First-principles data

- OH-terminated α-cristobalite SiO$_{2}$(101) with 4.9 single Si-OH groups per nm², band of the Hf-O stretch of O bonded to Hf and Si (mixed with the Si-O stretch of O bonded to Hf and Si; one mode per cell) at the reacting site after the step Hf-O-H* + SiH3(NiPr2) → Hf-O-SiH3* + HNiPr2 (earlier: HfCl4 binds at O-H and loses Cl as HCl, then H2O replaces the grafted group's Cl with OH, releasing HCl (three times)), 1.6 nm² surface cell: DFT (PBEsol) (remark: the product may have lower forms) d$_{avg}$ of the bonds involved in the stretching mode 1.927 Å